DFT results

SrLaO₄ (strontium lanthanum oxide) (Cm) by r2SCAN (remark: doubtful: the average over energy may be far from the value at the Fermi level itself, and can even change the other way) -> DOS within ~0.2 eV of E_F 1.166 states/eV per atom
TiPdIn intermetallic (P6₃/mmc), on the lattice of TiPdAl by r2SCAN -> DOS within ~0.2 eV of E_F 0.641 states/eV per atom, isotropically averaged Drude plasma energy 4.892 eV, free-carrier plasma energy in the ab plane 3.114 eV, Drude plasma frequency for light polarized along c 7.239 eV, direction-averaged ρλ 10.09 10⁻¹⁶ Ω m², basal-plane ρλ 22.68 10⁻¹⁶ Ω m²